Calculated properties

## gold (space group Fm-3m, #225), La on Au's site at the coherent twin boundary on (111)
r2SCAN (VASP) results
Bader charge of La (on the site nearest the fault plane): 1.7 e
shortest La-Au distance (on the site nearest the fault plane): 3.018 Å
displacement of La off its site (on the site nearest the fault plane): 0.00 Å
Bader charge of La (far from the fault): 1.6 e
shortest La-Au distance (far from the fault): 3.001 Å
displacement of La off its site (far from the fault): 0.00 Å

## pristine Ru(0001), Cl atom (bonded to Si, and to Ru of the surface; one of 2 alike) of intact adsorbed SiMe2Cl2, coverage 0.99 per nm²
RPBE ΔSCF on r2SCAN+rVV10 geometries results
remark: not checked against measurements; at best metastable, as a reacted form is lower
core-level Cl 2p3/2 binding-energy shift (relative to Cl bonded to Si in gaseous SiMe2Cl2, after adding the adsorbate-free surface's work function): -0.59 eV

## clean (100) surface of MgO, one impact of a neutral 25 eV Ar atom, incident along the normal, aimed at a point 0.1 Å from the middle of the widest gap between the top atoms, on a line that passes 1.40 Å from O at the top and 1.45 Å from Mg at the top, slab at 0 K, at the moment of the greatest force on the projectile
r2SCAN molecular dynamics results
remark: the total energy wasn't well conserved; one trajectory, not a mean
kinetic energy of the projectile: 10.55 eV

## sapphire (alumina), molybdenum on the aluminum site, charge -1, spin 1, about C3 symmetry, nucleus: Al with 6 O at 1.80 to 2.00 Å, 3.29 Å from the atom with the most spin, mean of 3 alike
PBEsol on HSE06 geometries results
remark: the isotropic part lacks core polarization
isotropic ²⁷Al hyperfine coupling a: 8.57 MHz
axial ²⁷Al hyperfine coupling b (A∥ = a + 2b): 0.64 MHz

## amorphous InGaZnO_x (In/Ga/Zn molar ratio 4/1/1), In atom (bonded to 6 O; 3.61 Å from the defect) at an O vacancy (charge 0; the missing O was bonded to 3 In and 2 Zn; nearest metals In at 1.5 Å, In at 2.3 Å, In at 2.4 Å, Zn at 2.4 Å and Zn at 2.5 Å)
HSE06 on r2SCAN geometries results
remark: such values missed their lab check, which had only other elements; a learned potential made the glass
quadrupole coupling C_Q of ¹¹⁵In: 123 MHz

## polar o-Hf0.5Zr0.5O2 with 12.5% of the cations replaced by Sc and 3.12% of the O sites left vacant as compensation, (001) film at +2% biaxial strain, one quasi-random Hf14Zr14Sc4O62 cell, lowest unconstrained path found for polarization reversal in 32 formula units
r2SCAN+rVV10 results
volume per cation site (at the transition state): 34.44 Å³
calculated band gap (at the transition state): 4.22 eV

## the reaction AlH2(Me-amd)* → AlH(Me-amd)* + H* on Co(0001), Me-amd: N,N'-dimethylacetamidinate
harmonic transition-state theory on optB88-vdW//rev-vdW-DF2 results
remark: the same calculation in rev-vdW-DF2 missed its lab check on barriers; the barrier may be too low, as DFT didn't follow the whole path
log10 of the forward rate constant in s⁻¹ (200 °C): 12.1
log10 of the forward rate constant in s⁻¹ (300 °C): 12.3
log10 of the forward rate constant in s⁻¹ (400 °C): 12.5
log10 of the backward rate constant in s⁻¹ (300 °C, per site at unit coverages): 3.9
log10 of the reaction probability per collision from the gas (300 °C): 0.0

## HCl-treated ZnO(10-10) (wurtzite, bare before treatment, 3.0 molecules adsorbed per nm²), removal of one surface atom as ZnCl2(g), 1.34 nm² cell
RPBE//r2SCAN+rVV10 results
remark: not checked against measurements; an upper bound
removal energy (at the easiest site found, with any ligands taken from the surface): 2.27 eV

## Si0.5Ge0.5(100), with OH on each dimer's Si and H on its Ge, on alternate sides of the row, surface O atom (bonded to Si, and to Si of the adsorbate; level with the adsorbate-free surface's top heavy atom) beside the adsorbed product of the step O-H* + Si2Cl6 → O-Si(SiCl3)Cl2* + HCl (SiCl3 = trichlorosilyl), coverage 0.82 per nm²
HSE06 ΔSCF on r2SCAN+rVV10 geometries results
remark: its lab check passed, but had no case like this; one random arrangement of the alloy; the product may have lower forms
core-level O 1s binding energy (from the vacuum level of the adsorbate-free surface, calibrated to one measured line): 536.42 eV

## α-AlF3(01-12) at the hexacoordinated surface site, reaction Al(OH)2* + F* → Al vacancy + AlF(OH)2(g) at a top Al atom (originally bonded to 6 F), 1.92 nm² cell
HSE06-D3(BJ)//r2SCAN+rVV10 results
remark: not checked against measurements
desorption energy of the etch product: 6.03 eV

## Rh(100) with adsorbed Rh(C2H4)2
rev-vdW-DF2 results
remark: this method missed its lab check
formation energy (against Rh(s), CH4(g) and H2(g)): 2.59 eV

## CuI(110), reaction Cu* + I* + CH4(g) → Cu vacancy + Cu(CH3)(g) + HI(g) at a top Cu atom (originally bonded to 3 I), 1.52 nm² cell
ωB97M-V//r2SCAN+rVV10 results
remark: r2SCAN+rVV10 missed its lab check on which materials etch; includes a rearrangement of the surface; the vacancy's form may be peculiar to r2SCAN+rVV10
overall reaction energy per atom removed: 5.94 eV

## CH3CH2NHCH3 on Co/Si-terminated CoSi2(110)
rev-vdW-DF2 results
remark: this method missed its lab check
adsorption energy (negative if bound): -1.24 eV
formation energy (against CH4(g), NH3(g) and H2(g)): 1.20 eV

## hafnium diboride (space group P6/mmm, #191), aluminum interstitial migration
PBEsol on r2SCAN geometries results
remark: not checked against measurements; may not be converged with the cell's size
solution energy at the highest saddle (against bulk Al): 13.30 eV

## AlH(CH3)2 adsorbed on Al-terminated γ-TiAl(110) precovered with 10.2 CH3 per nm², 1.37 nm² cell
rev-vdW-DF2 results
remark: this method missed its lab check on clean surfaces; the surface itself rearranges; an adsorbed state may be short-lived; it may split as it lands; the layer has a lower arrangement that the search missed; may include a further rebuilding of the surface; it binds differently on the clean surface
change in adsorption energy from the clean surface (positive if weaker): 1.08 eV

## monoclinic HfO2 (space group P21/c), Sc on Hf's site next to W on Hf's site, in its lowest form at each charge
DD-r2SCAN results
remark: not checked against measurements
lowest principal value of the elastic dipole (positive if it expands the crystal) (charge +1, Fermi level at the valence band top): -11.4 eV
middle principal value of the elastic dipole (positive if it expands the crystal) (charge +1, Fermi level at the valence band top): -7.9 eV
highest principal value of the elastic dipole (positive if it expands the crystal) (charge +1, Fermi level at the valence band top): -5.5 eV

## a shorted capacitor of polar (Pca21) Hf0.5Zr0.5O2 (001) between Mo(110) electrodes, 8 cation planes thick, ordered alloy, bcc Mo strained to fit the film, abrupt single-domain model, polarization counted from cubic fluorite, with 1/2 O removed for each outermost cation at its top interface, polarized toward the top interface
PBEsol with a finer k-mesh on r2SCAN+rVV10 geometries results
remark: the same calculation in HSE06 missed its lab check
electron barrier (interface that the polarization points toward): 0.87 eV

## N diffusion along the coincidence interface of Ru(0001) with N-terminated TiN(111), matched at 16:13 surface cells, rotated by 13.9°, TiN strained by 0.3% and 0.3%
r²SCAN results
remark: this method missed its lab check; an idealized interface
energy of the substitutional N above the most stable state of N there: 0.14 eV

## amorphous indium gallium oxide with an atomic In:Ga ratio of 1:1, O atom (bonded to 3 In at 2.15 Å), defect-free, quenched sample 6
r²SCAN results
remark: such values missed their lab check; a learned potential made the glass
quadrupole coupling C_Q of ¹⁷O: 2.64 MHz
field-gradient asymmetry η: 0.40

## Si-rich hydrogenated amorphous silicon nitride (a-SiN:H, 13 at.% H, Si52N56H16 supercell), reaction Si-H + NH3 → Si-NH2 + H2 of one molecule with one Si-H bond, at the bond with the lowest transition state found
r2SCAN+rVV10 results
remark: barely checked against measurements; the glass is a bond-switching model; probably about 0.2 eV too low, to judge by coupled cluster on molecules
activation barrier (from the molecule's lowest state beside the bond): 1.19 eV

## the reaction (CH3)2NNH2* → N(CH3)2* + NH2* on Mo(110) precovered with 2.7 CH2CHCH2 per nm², 1.12 nm² cell
rev-vdW-DF2 results
remark: this method missed its lab check on clean surfaces' barriers; the layer rearranges into a higher form than its reference, and a lower one may exist
activation barrier from the adsorbed reactant: 0.37 eV
energy of the transition state less that on the clean surface, both relative to the gas: 0.81 eV

## clean β-Ga2O3(010), reaction Ga(SCH3)3* + 3 H* (on O) → Ga vacancy holding 3 H + Ga(SCH3)3(g) at a top Ga atom (originally bonded to 3 O), 1.37 nm² cell
rev-vdW-DF2//r2SCAN+rVV10 results
remark: not checked against measurements; a state may be metastable; the surface is metastable, as it has a lower form
desorption energy of the etch product: 3.62 eV

## wurtzite GaN (space group P63mc), Fe on Ga's site next to Zn on Ga's site, charge 0, spin 2, about C1 symmetry, nucleus: Ga with 4 N at 1.94 to 1.99 Å, 3.19 Å from the atom with the most spin
r2SCAN on HSE06 geometries results
quadrupole coupling eQVzz/h of ⁶⁹Ga: 12.8 MHz
net spin on the atom (in its Voronoi cell): 0.006 electrons

## an O dangling bond (backed by one Al and one H) near the interface of amorphous Al2O3 on monolayer WSe2, 0.9 Å into the amorphous Al2O3 from interface 2, total charge 0, reaction: O-H + H′2 → O-H′ + HH′
r2SCAN+rVV10 results
remark: one path at one site in one model; an end point may not be fully relaxed; not checked against measurements
energy of the initial state relative to the neutral passivated site alone and H2 in the gas: 0.42 eV
energy of the transition state relative to the neutral passivated site alone and H2 in the gas: 1.99 eV
energy of the final state relative to the neutral passivated site alone and H2 in the gas: 0.42 eV